Calculated properties

α-barium aluminum pentafluoride | r2SCAN | mean Ba Bader volume 22.9 Å³ | mean Al Bader volume 3.0 Å³ | mean F Bader volume 13.6 Å³
Cu2OF2 (Ibam) | r²SCAN+U | mean Cu Bader volume 10.1 Å³ | mean O Bader volume 10.6 Å³ | mean F Bader volume 12.5 Å³
NaTbO₂ (I4₁/amd) | r2SCAN | mean Na Bader volume 8.1 Å³ | mean Tb Bader volume 14.2 Å³ | mean O Bader volume 16.4 Å³
Y₅Co₂O₁₂ (P1) | r²SCAN+U | mean Y Bader volume 12.3 Å³ | mean Co Bader volume 6.6 Å³ | mean O Bader volume 13.5 Å³